rhombohedral Mo₃NbTi₂N₆ (R3), boron replacing nitrogen (site 1 of 2), 1 in every 24 substituted
functional: DFT-r2SCAN
lattice constant a: 4.976 Å
c-axis lattice parameter: 16.89 Å
doped-site bond distance d_avg, averaged over the 6 nearest neighbours: 2.196 Å
ΔV_atom/V_atom: 0.710 %

Y2RuNi3Ga4 (P-4m2), Al substituting for Ga (site 2 of 3), 1 in 16
functional: DFT-r2SCAN
lattice constant a: 4.131 Å
c-axis lattice parameter: 9.611 Å
doped-site bond distance d_avg, averaged over the 4 nearest neighbours: 2.400 Å
ΔV_atom/V_atom: 0.050 %